Computed values

Within r²SCAN, Ga4AlP2As3 (R3m) is found to have a computed smallest valence-to-conduction band gap at the same k-point of 1.507 eV.